Relaxed structures from a DFT study of the reaction (O)2Al(OiPr)* + H2O → (O)2Al(OH)* + iPrOH (co-reactant's ligand exchange; following O-H* + AlMe2(OiPr) → O-AlMe(OiPr)* + CH4 and then O-H* + O-AlMe(OiPr)* → (O)2Al(OiPr)* + CH4; the grafted Al is bonded to two O and one OH of the surface) on hydroxylated α-Al2O3(0001), with 15.3 bridging OH per nm²

They can include metastable forms and reference structures, such as a clean host or a free molecule. Learned potentials proposed many of the starting structures, and made any amorphous part.

A slab (Al50H20O85), relaxed in r2SCAN+rVV10 with the first 35 atoms held:
155
Lattice="12.5758 0 0 -6.2879 10.891 0 0 0 25" pbc="T T F"
Al 0.001 0 6
Al 8.085 1.556 6
Al 3.594 3.112 6
Al -0.897 4.668 6
Al 7.187 6.224 6
Al 2.696 7.78 6
Al -1.796 9.335 6
O 11.002 0.59 6.137
O 1.299 1.069 6.137
O 3.871 1.453 6.137
O 6.511 2.146 6.137
O 9.383 2.625 6.137
O -0.621 3.009 6.137
O 2.019 3.702 6.137
O 4.892 4.181 6.137
O 7.464 4.565 6.137
O -2.472 5.258 6.137
O 0.401 5.737 6.137
O 2.972 6.121 6.137
O 5.612 6.814 6.137
O -4.091 7.293 6.137
O -1.519 7.677 6.137
O 1.121 8.369 6.137
O 3.994 8.848 6.137
O 6.565 9.233 6.137
O -3.37 9.925 6.137
O -0.498 10.404 6.137
O 2.074 10.788 6.137
Al 5.39 1.038 7.002
Al 0.899 2.594 7.002
Al 8.984 4.149 7.002
Al 4.492 5.705 7.002
Al 0.001 7.261 7.002
Al -4.49 8.817 7.002
Al 3.594 10.373 7.002
Al 2.693 0.517 7.278
Al 10.78 2.074 7.283
Al 6.29 3.631 7.279
Al 1.796 5.19 7.28
Al -2.692 6.742 7.28
Al 5.388 8.3 7.283
Al 0.902 9.854 7.281
O 4.274 0.068 8.286
O 6.788 0.562 8.281
O 9.599 0.937 8.281
O -0.213 1.618 8.28
O 2.298 2.114 8.275
O 5.103 2.488 8.283
O 7.867 3.177 8.283
O 10.38 3.672 8.276
O 0.617 4.044 8.278
O 3.375 4.734 8.277
O 5.889 5.222 8.279
O 8.697 5.599 8.278
O -1.113 6.29 8.278
O 1.402 6.787 8.276
O 4.208 7.155 8.282
O 6.973 7.842 8.282
O -3.091 8.336 8.275
O -0.281 8.716 8.275
O 2.48 9.405 8.28
O 4.994 9.895 8.278
O -4.775 10.266 8.281
Al 3.587 3.115 9.13
Al 7.184 6.216 9.145
Al -1.79 9.329 9.144
Al 8.09 1.557 9.157
Al -0.899 4.668 9.157
Al 2.697 7.786 9.166
Al 6.285 10.886 9.163
Al 5.393 1.037 9.61
Al 0.886 2.597 9.603
Al 8.989 4.149 9.61
Al 4.483 5.721 9.613
Al 0.015 7.266 9.609
Al -4.504 8.809 9.607
Al 3.595 10.375 9.622
O -0.627 3.233 10.448
O 8.365 0.133 10.47
O 11.186 0.486 10.474
O 1.125 0.969 10.461
O 3.858 1.677 10.477
O 6.686 2.04 10.471
O 9.189 2.534 10.482
O 2.21 3.584 10.473
O 4.699 4.079 10.46
O 7.468 4.782 10.474
O -2.284 5.15 10.463
O 0.219 5.635 10.453
O 2.963 6.33 10.467
O 5.809 6.701 10.46
O 8.319 7.177 10.465
O -1.507 7.909 10.456
O 1.312 8.265 10.464
O 3.81 8.743 10.463
O 6.566 9.459 10.468
O -3.182 9.796 10.455
O -0.685 10.304 10.471
Al 2.689 0.479 11.321
Al 10.787 2.089 11.425
Al 6.271 3.631 11.382
Al 1.778 5.193 11.411
Al -2.658 6.74 11.357
Al 5.395 8.293 11.42
Al 0.915 9.852 11.392
Al 8.066 1.588 11.73
Al 3.598 3.158 11.679
Al -0.845 4.687 11.738
Al 7.191 6.244 11.704
Al 2.708 7.793 11.748
Al -1.812 9.36 11.72
Al 12.527 0.032 11.753
O -4.755 10.477 12.546
O 4.042 0.017 12.604
O 6.936 0.451 12.609
H 4.814 0.611 12.62
O 9.591 1.154 12.607
O -0.401 1.569 12.594
O 5.078 2.645 12.569
O 0.662 4.236 12.592
O 3.21 4.667 12.612
O 6.027 5.142 12.572
O 8.728 5.71 12.602
O -1.312 6.222 12.597
O 1.526 6.685 12.569
H -0.556 6.831 12.633
O 4.24 7.375 12.607
O 6.814 7.755 12.613
O -2.936 8.213 12.606
H 7.56 8.375 12.621
O -0.284 8.898 12.581
O 2.274 9.324 12.621
O 5.128 9.768 12.594
O 2.428 2.056 12.686
O 7.58 3.086 12.655
O -1.957 3.575 12.652
H 8.184 3.83 12.739
H 4.422 6.426 12.681
H 3.034 9.928 12.677
H 9.829 4.12 12.751
Al 0.752 2.651 13.276
H 7.337 0.177 13.438
H 2.904 1.66 13.43
H -2.509 7.924 13.417
H 9.791 1.518 13.471
H 5.288 2.897 13.468
H 2.82 4.536 13.479
H 6.259 4.94 13.479
H 8.837 6.109 13.468
H 1.657 6.48 13.494
H -0.109 9.163 13.483
H 5.337 9.43 13.467
H -4.541 10.547 13.476
O 1.166 2.513 14.947
H 0.547 2.661 15.659

A slab (Al50H20O85), relaxed in r2SCAN+rVV10 with the first 35 atoms held:
155
Lattice="12.5758 0 0 -6.2879 10.891 0 0 0 25" pbc="T T F"
Al 0.001 0 6
Al 8.085 1.556 6
Al 3.594 3.112 6
Al -0.897 4.668 6
Al 7.187 6.224 6
Al 2.696 7.78 6
Al -1.796 9.335 6
O 11.002 0.59 6.137
O 1.299 1.069 6.137
O 3.871 1.453 6.137
O 6.511 2.146 6.137
O 9.383 2.625 6.137
O -0.621 3.009 6.137
O 2.019 3.702 6.137
O 4.892 4.181 6.137
O 7.464 4.565 6.137
O -2.472 5.258 6.137
O 0.401 5.737 6.137
O 2.972 6.121 6.137
O 5.612 6.814 6.137
O -4.091 7.293 6.137
O -1.519 7.677 6.137
O 1.121 8.369 6.137
O 3.994 8.848 6.137
O 6.565 9.233 6.137
O -3.37 9.925 6.137
O -0.498 10.404 6.137
O 2.074 10.788 6.137
Al 5.39 1.038 7.002
Al 0.899 2.594 7.002
Al 8.984 4.149 7.002
Al 4.492 5.705 7.002
Al 0.001 7.261 7.002
Al -4.49 8.817 7.002
Al 3.594 10.373 7.002
Al 2.694 0.518 7.278
Al 10.78 2.075 7.283
Al 6.29 3.631 7.279
Al 1.796 5.189 7.281
Al -2.692 6.741 7.281
Al 5.389 8.3 7.282
Al 0.901 9.854 7.282
O 4.274 0.066 8.285
O 6.789 0.56 8.281
O 9.598 0.936 8.281
O -0.214 1.619 8.277
O 2.299 2.115 8.273
O 5.103 2.486 8.28
O 7.866 3.177 8.282
O 10.379 3.673 8.275
O 0.616 4.045 8.276
O 3.375 4.736 8.278
O 5.89 5.225 8.277
O 8.696 5.6 8.279
O -1.113 6.291 8.279
O 1.403 6.788 8.278
O 4.209 7.157 8.281
O 6.972 7.843 8.283
O -3.093 8.335 8.278
O -0.28 8.715 8.277
O 2.481 9.404 8.284
O 4.994 9.894 8.279
O -4.774 10.266 8.279
Al 3.587 3.113 9.133
Al 7.185 6.217 9.148
Al -1.79 9.328 9.147
Al 8.089 1.556 9.156
Al -0.898 4.669 9.159
Al 2.698 7.783 9.163
Al 6.287 10.889 9.157
Al 5.389 1.035 9.61
Al 0.887 2.601 9.603
Al 8.989 4.149 9.61
Al 4.483 5.718 9.611
Al 0.011 7.263 9.612
Al -4.501 8.808 9.607
Al 3.595 10.377 9.62
O -0.63 3.235 10.44
O 4.711 4.073 10.444
O 8.366 0.128 10.473
O 11.186 0.486 10.47
O 1.127 0.969 10.455
O 3.857 1.677 10.475
O 6.69 2.032 10.468
O 9.189 2.531 10.48
O 2.208 3.582 10.47
O 7.466 4.78 10.475
O -2.287 5.152 10.463
O 0.222 5.637 10.456
O 2.97 6.347 10.47
O 5.803 6.703 10.464
O 8.307 7.178 10.475
O -1.513 7.908 10.457
O 1.308 8.266 10.471
O 3.812 8.746 10.473
O 6.568 9.46 10.469
O -3.186 9.798 10.459
O -0.688 10.303 10.471
Al 2.691 0.485 11.328
Al 10.792 2.095 11.424
Al 6.273 3.617 11.374
Al 1.786 5.188 11.433
Al -2.665 6.738 11.361
Al 5.398 8.303 11.398
Al 0.904 9.857 11.396
Al 12.535 0.053 11.739
Al 8.073 1.582 11.729
Al 3.592 3.168 11.683
Al -0.842 4.687 11.739
Al 7.17 6.234 11.712
Al 2.677 7.796 11.74
Al -1.819 9.358 11.724
O 4.041 0.015 12.605
O 6.935 0.452 12.606
H 4.81 0.612 12.622
O 9.598 1.146 12.605
O -0.391 1.585 12.579
O 5.077 2.641 12.562
O -1.963 3.576 12.648
O 0.659 4.234 12.586
O 3.2 4.665 12.605
O 6.023 5.112 12.581
H 3.94 5.294 12.632
O 8.713 5.71 12.606
O -1.321 6.218 12.6
O 1.53 6.68 12.595
O 4.226 7.328 12.572
O 6.786 7.749 12.632
O -2.945 8.21 12.609
H 7.537 8.364 12.648
O -0.287 8.898 12.578
O 2.272 9.326 12.634
O 5.151 9.777 12.613
O -4.76 10.477 12.554
O 2.429 2.06 12.683
O 7.586 3.077 12.652
H 8.194 3.819 12.727
H 9.827 4.126 12.745
H -0.558 6.82 12.653
H 3.022 9.943 12.673
Al 0.766 2.664 13.289
H 7.318 0.183 13.445
H 2.913 1.708 13.444
H -2.517 7.923 13.421
H 9.799 1.516 13.467
H 5.254 2.907 13.464
H 6.308 4.875 13.466
H 8.835 6.104 13.473
H 1.75 6.334 13.462
H 4.376 7.565 13.487
H -0.105 9.132 13.487
H 5.511 9.522 13.466
H -4.56 10.632 13.478
O 1.114 2.401 14.958
H 0.485 2.549 15.66

A slab (Al50H20O85), relaxed in r2SCAN+rVV10 with the first 35 atoms held:
155
Lattice="12.5758 0 0 -6.2879 10.891 0 0 0 25" pbc="T T F"
Al 0.001 0 6
Al 8.085 1.556 6
Al 3.594 3.112 6
Al -0.897 4.668 6
Al 7.187 6.224 6
Al 2.696 7.78 6
Al -1.796 9.335 6
O 11.002 0.59 6.137
O 1.299 1.069 6.137
O 3.871 1.453 6.137
O 6.511 2.146 6.137
O 9.383 2.625 6.137
O -0.621 3.009 6.137
O 2.019 3.702 6.137
O 4.892 4.181 6.137
O 7.464 4.565 6.137
O -2.472 5.258 6.137
O 0.401 5.737 6.137
O 2.972 6.121 6.137
O 5.612 6.814 6.137
O -4.091 7.293 6.137
O -1.519 7.677 6.137
O 1.121 8.369 6.137
O 3.994 8.848 6.137
O 6.565 9.233 6.137
O -3.37 9.925 6.137
O -0.498 10.404 6.137
O 2.074 10.788 6.137
Al 5.39 1.038 7.002
Al 0.899 2.594 7.002
Al 8.984 4.149 7.002
Al 4.492 5.705 7.002
Al 0.001 7.261 7.002
Al -4.49 8.817 7.002
Al 3.594 10.373 7.002
Al 2.694 0.518 7.278
Al 10.78 2.075 7.283
Al 6.29 3.631 7.28
Al 1.795 5.189 7.281
Al -2.693 6.741 7.28
Al 5.389 8.3 7.282
Al 0.901 9.854 7.282
O 4.273 0.066 8.285
O 6.788 0.56 8.281
O 9.598 0.936 8.281
O -0.214 1.619 8.277
O 2.299 2.115 8.273
O 5.103 2.486 8.28
O 7.866 3.177 8.283
O 10.379 3.673 8.275
O 0.616 4.045 8.276
O 3.375 4.736 8.279
O 5.89 5.225 8.278
O 8.696 5.6 8.279
O -1.113 6.29 8.279
O 1.402 6.788 8.278
O 4.209 7.157 8.281
O 6.972 7.843 8.284
O -3.093 8.335 8.278
O -0.281 8.715 8.277
O 2.481 9.404 8.284
O 4.994 9.894 8.279
O -4.775 10.266 8.279
Al 3.587 3.113 9.133
Al 7.185 6.217 9.147
Al -1.791 9.328 9.146
Al 8.088 1.556 9.156
Al -0.899 4.668 9.159
Al 2.698 7.783 9.162
Al 6.287 10.889 9.157
Al 5.388 1.036 9.61
Al 0.887 2.601 9.603
Al 8.989 4.149 9.61
Al 4.482 5.718 9.612
Al 0.01 7.262 9.612
Al -4.502 8.808 9.608
Al 3.595 10.378 9.62
O -0.631 3.235 10.44
O 4.711 4.073 10.445
O 8.365 0.128 10.473
O 11.186 0.486 10.47
O 1.127 0.969 10.455
O 3.857 1.677 10.475
O 6.69 2.032 10.468
O 9.189 2.531 10.48
O 2.207 3.582 10.47
O 7.465 4.78 10.475
O -2.288 5.152 10.463
O 0.222 5.636 10.457
O 2.97 6.347 10.47
O 5.803 6.703 10.465
O 8.307 7.178 10.475
O -1.513 7.908 10.457
O 1.308 8.266 10.471
O 3.812 8.746 10.473
O 6.568 9.46 10.469
O -3.186 9.797 10.458
O -0.688 10.303 10.471
Al 2.691 0.485 11.328
Al 10.791 2.095 11.424
Al 6.273 3.616 11.374
Al 1.786 5.187 11.433
Al -2.665 6.738 11.361
Al 5.398 8.303 11.398
Al 0.904 9.858 11.396
Al 12.534 0.053 11.739
Al 8.072 1.582 11.729
Al 3.592 3.168 11.684
Al -0.842 4.687 11.739
Al 7.169 6.234 11.712
Al 2.676 7.796 11.74
Al -1.819 9.358 11.724
O 4.041 0.015 12.604
O 6.935 0.452 12.606
H 4.81 0.613 12.621
O 9.598 1.146 12.605
O -0.392 1.585 12.579
O 5.078 2.64 12.561
O -1.963 3.576 12.648
O 0.659 4.233 12.586
O 3.2 4.665 12.605
O 6.022 5.112 12.581
H 3.94 5.294 12.632
O 8.713 5.709 12.606
O -1.321 6.218 12.6
O 1.529 6.68 12.595
O 4.226 7.328 12.572
O 6.785 7.748 12.632
O -2.945 8.21 12.609
H 7.538 8.363 12.647
O -0.287 8.898 12.577
O 2.272 9.326 12.633
O 5.151 9.777 12.614
O -4.761 10.477 12.554
O 2.43 2.061 12.683
O 7.586 3.078 12.652
H 8.192 3.821 12.727
H 9.827 4.124 12.745
H -0.559 6.819 12.653
H 3.022 9.943 12.673
Al 0.765 2.663 13.289
H 7.32 0.182 13.443
H 2.911 1.708 13.445
H -2.519 7.924 13.422
H 9.798 1.517 13.467
H 5.257 2.903 13.464
H 6.304 4.877 13.467
H 8.835 6.102 13.474
H 1.749 6.335 13.463
H 4.375 7.566 13.486
H -0.104 9.13 13.487
H 5.511 9.521 13.465
H -4.56 10.633 13.478
O 1.113 2.399 14.958
H 0.465 2.485 15.653
